Simulation summary

Formula & Symmetry & Method & Mean nearest-neighbour (NN) distance of molybdenum for a coordination number of 4 [Å] \\
\hline
CdZnMo2O8 & P2 & DFT-PBEsol & 1.836 \\